Simulation summary

r2SCAN+rVV10 run on C8H12BClN4Se2Zn [P-1] finished: modulus of the boron nuclear quadrupole coupling e²Qq/h = 1.39 MHz, highest ν_NQR(B) = 0.758 MHz, electric field gradient Vzz at Cl = 12.0 ×10²¹ V/m², chlorine electric field gradient (EFG) asymmetry parameter = 0.04, modulus of the chlorine nuclear quadrupole coupling e²Qq/h = 23.7 MHz, highest ν_NQR(Cl) = 11.9 MHz
DFT-r2SCAN run on CsK2RhO4 [I-42m, tetragonal] finished: modulus of the potassium nuclear quadrupole coupling e²Qq/h = 5.72 MHz, highest ν_NQR(K) = 2.86 MHz, electric field gradient Vzz at Rh = 5.90 ×10²¹ V/m², rhodium electric field gradient (EFG) asymmetry parameter = 0.00, electric field gradient Vzz at O = 14.4 ×10²¹ V/m², oxygen electric field gradient (EFG) asymmetry parameter = 0.15
DFT-r2SCAN run on 1:2 ordered perovskite barium magnesium niobium oxide finished: modulus of the niobium nuclear quadrupole coupling e²Qq/h = 7.04 MHz, highest ν_NQR(Nb) = 1.17 MHz
DFT-r2SCAN run on Mg2TiZn6 [P6/mmm, hexagonal] finished: modulus of the titanium nuclear quadrupole coupling e²Qq/h = 15.2 MHz, highest ν_NQR(Ti) = 3.26 MHz, electric field gradient Vzz at Zn = -5.43 ×10²¹ V/m², zinc electric field gradient (EFG) asymmetry parameter = 0.80, modulus of the zinc nuclear quadrupole coupling e²Qq/h = 16.0 MHz, highest ν_NQR(Zn) = 4.38 MHz
DFT-r2SCAN run on Au5GaAl [Imma, orthorhombic] finished: modulus of the aluminum nuclear quadrupole coupling e²Qq/h = 2.61 MHz, highest ν_NQR(Al) = 0.746 MHz
DFT-r2SCAN run on CrB-type vanadium monoboride finished: modulus of the boron nuclear quadrupole coupling e²Qq/h = 0.107 MHz, highest ν_NQR(B) = 0.053 MHz
r2SCAN+U run on Na2CuCdF6 [P2_1/c, monoclinic] finished: modulus of the copper nuclear quadrupole coupling e²Qq/h = 133 MHz, highest ν_NQR(Cu) = 66.3 MHz, electric field gradient Vzz at Cd = -7.21 ×10²¹ V/m², cadmium electric field gradient (EFG) asymmetry parameter = 0.47
DFT-r2SCAN run on LaNi4P3 [P4/mmm, tetragonal] finished: modulus of the nickel nuclear quadrupole coupling e²Qq/h = 6.26 MHz, highest ν_NQR(Ni) = 3.17 MHz
r2SCAN+U run on Rb2MnU3O11 [R-3c] finished: modulus of the manganese nuclear quadrupole coupling e²Qq/h = 2.34 MHz, highest ν_NQR(Mn) = 0.702 MHz
DFT-r2SCAN run on PdCuZn [I4mm] finished: modulus of the copper nuclear quadrupole coupling e²Qq/h = 4.68 MHz, highest ν_NQR(Cu) = 2.34 MHz, electric field gradient Vzz at Zn = -0.64 ×10²¹ V/m², zinc electric field gradient (EFG) asymmetry parameter = 0.00, modulus of the zinc nuclear quadrupole coupling e²Qq/h = 1.87 MHz, highest ν_NQR(Zn) = 0.562 MHz
DFT-r2SCAN run on ZrSn(BO3)2 [R-3, rhombohedral] finished: modulus of the oxygen nuclear quadrupole coupling e²Qq/h = 3.25 MHz, highest ν_NQR(O) = 0.874 MHz
DFT-r2SCAN run on AgCuIn2S4 [I-42m, tetragonal] finished: modulus of the sulfur nuclear quadrupole coupling e²Qq/h = 12.3 MHz, highest ν_NQR(S) = 6.68 MHz